Simulation summary

α-cristobalite SiO2(101) with 4.9 single silanols per nm², band of the symmetric C-H stretch of CH3 bonded to C (one mode per cell) at the reacting site after the step O-MoCl4* + AlEt3 → O-MoEtCl3* + AlEt2Cl (earlier: MoCl5 binds at O-H and loses Cl as HCl), 1.6 nm² cell; rev-vdW-DF2 (remark: such values missed their lab check in r2SCAN+rVV10; the product may have lower forms); harmonic vibrational wavenumber ν̃ 2929 1/cm